Task: estimate the hybrid DFT (HSE06) result for As substituting for N (site 2 of 2) in β-Ge3N4 (P63/m) (1 in 24) (remark: doubtful).
Answer: calculated max. energy gap near E_F 1.899 eV

Task: estimate the DFT (r2SCAN) result for TiVO3 (R3c, #161).
Answer: calculated max. energy gap near E_F 0.486 eV and calculated electronic gap between occupied and empty levels 0.486 eV

Q: What does DFT (r2SCAN) give for H substituting for F in Cs2NaAlF6 (Fm-3m) (1 in 24)?
A: The calculated max. energy gap near E_F is 6.094 eV and the calculated electronic gap between occupied and empty levels is 6.094 eV.

Task: estimate the hybrid DFT (HSE06) result for a Br-on-Te substitution (BrTe) (site 2 of 3) in Mg2Cd3Se2Te3 (Cm, #8) (substituted fraction x = 1/9).
Answer: calculated max. energy gap near E_F 1.753 eV and calculated electronic gap between occupied and empty levels 0.000 eV